Calculated properties

With r²SCAN, we obtain for Sr$_2$CaGa (P4/mmm, tetragonal) an absorptive part of the interband relative permittivity at 3 eV of 3.7 and an absorptive part of the interband relative permittivity at 5 eV of 2.8.

Calculations on YScPdGa (Amm2, orthorhombic) with r²SCAN yield a L* (CIELAB colour) of 78, a redness (a*) of 0.00, a b* value of 8 and a C*$_{ab}$ of 8.